Calculated properties

| formula | space group | theory | result |
|---|---|---|---|
| Y2Zr2N3 | C2/m | r²SCAN | rms atomic displacement of yttrium per Cartesian direction at 0 K 0.034 Å; rms atomic displacement of zirconium per Cartesian direction at 0 K 0.033 Å; rms atomic displacement of nitrogen per Cartesian direction at 0 K 0.054 Å |
| CaMnFeF6 | P42nm | r2SCAN+U | rms atomic displacement of calcium per Cartesian direction at 0 K 0.050 Å; rms atomic displacement of manganese per Cartesian direction at 0 K 0.046 Å; rms atomic displacement of iron per Cartesian direction at 0 K 0.044 Å; rms atomic displacement of fluorine per Cartesian direction at 0 K 0.069 Å |